Simulation summary

bare monoclinic-phase HfO2 (-111) substrate, C atom (in C4H12HfN2; bonded to 3 H and N; one of 4 alike) of the adsorbed product of the step Hf(NMe2)3* → Hf(NMe2)2* + NMe2* (earlier: Hf(NMe2)4 dissociates at its bond to NMe2), adsorption density 0.76 nm⁻² by PBEsol ΔSCF on r²SCAN+rVV10 geometries (remark: its lab check passed, but had no case like this; the product may have lower forms) → core-level C 1s binding energy (from the vacuum level of the adsorbate-free surface, calibrated to one measured line) 290.27 eV